Simulation summary

According to HSE06, YTeO3(NO3) in Cmce has a calculated layer band gap of 4.74 eV.